Formula	Symmetry	System	Theory	Distance from the B atom to its nearest neighbour, O (charge +5) [Å]	Displacement of the B atom from the lattice site (charge +5) [Å]	Distance from the B atom to its nearest neighbour, O (charge +2) [Å]	Displacement of the B atom from the lattice site (charge +2) [Å]	Distance from the B atom to its nearest neighbour, O (charge +1) [Å]	Displacement of the B atom from the lattice site (charge +1) [Å]
tetragonal ZrSiO4	I4_1/amd	B incorporated on the O sublattice	r2SCAN	1.47	1.87	1.49	1.47	1.57	1.29